Q: What does r²SCAN+rVV10 give for Ba3Te2Se (space group Immm)?
A: The shear modulus is 20.0 GPa, the Young's modulus E is 50.4 GPa, the Poisson ratio (ν) is 0.26, the volumetric mass density is 5.07 g cm⁻³, the bulk modulus B is 34.6 GPa and the universal anisotropy factor AU is 1.4.

Task: estimate the r²SCAN+rVV10 result for TeSe2 (space group P1).
Answer: elastic modulus c45 -1.0 GPa, elastic modulus c46 -0.7 GPa and elastic modulus c56 0.9 GPa

Q: What does r²SCAN+U give for ferroferric oxide (Fe3O4) (space group P2_1)?
A: The nearest-neighbour Fe–O distance is 1.86 Å.

Task: estimate the r2SCAN result for Pd7Al2Sn (space group I4/mmm).
Answer: 5p orbital population per Sn atom (occupied states) 2.4 and EF-referenced center of mass of the occupied Sn 5p partial DOS -4.14 eV